Crystal	System	Functional	Remark	net GPC (Pt, 400 °C) [atoms/nm²]	net GPC (Si, 400 °C) [atoms/nm²]
AB-type thermal ALD of PtSi (A = Pt(PF3)4, B = SiH2I2) on Si-terminated PtSi(011) (cell axes b < a < c)	doses: 10 Pa for 2 s then 100 Pa for 10 s, with 5 s purges	a mean-field microkinetic model on optB88-vdW//rev-vdW-DF2 (worse than guessing on published processes)	this model missed its lab check; growth from the precursor alone may be false; saturation is unsure, as dense layers rebuild the surface; unlimited, CVD-like growth from an endless supply of gas, off the film's composition	43	0.86